DFT results

Formula; Space group; System; Theory; Remark; Surface energy σ [J/m²]
Hf3Co2Au3; P-62m; (11-21) surface; r²SCAN; -; 1.81
Hf3P (hafnium phosphide); P4_2/n, #86; (110) slab; r²SCAN; -; 2.03
YB4 (yttrium boride); P4/mbm, #127; (111) slab; r2SCAN+rVV10; -; 2.32
MgIn2GeN4; Pc, #7; (110) slab; r2SCAN+rVV10; may be polar; 1.83
Ga2Te5; I4/m; (101) surface; r2SCAN+rVV10; -; 0.42
Mn5Ga2Si (manganese gallium silicide); I4/mmm, #139; (112) slab; r²SCAN; -; 1.58
Li3AuS2 (lithium gold sulfide); Ibam, #72; (121) slab; r2SCAN+rVV10; -; 0.57
Cs10TaAsS8Cl4; Imm2, #44; (010) slab; r²SCAN; -; 0.18
HfTa3Ga2 intermetallic; Fmm2, #42; (113) slab; r²SCAN; -; 2.49
Cs2RbYF6 (cesium rubidium yttrium fluoride); Fm-3m, #225; (210) slab; r²SCAN; -; 0.32
Chevrel phase CaMo6S8; -; (10-11) slab; r²SCAN; -; 0.54
Ni5Si2 (nickel silicide); P4/mmm, #123; (211) slab, no spin; r²SCAN; -; 2.27
CaAl2O4 (calcium aluminum oxide); Pna2_1, #33; (110) slab; r²SCAN; -; 1.09
Mg2In2Te5 (magnesium indium telluride); C2, #5; (001) slab; r²SCAN; -; 0.34
Ni4Si (nickel silicide); Cmmm, #65; (010) slab; r²SCAN; -; 2.43
Ra4Zr3O10 (radium zirconium oxide); I4/mmm, #139; (001) slab; r²SCAN; -; 0.44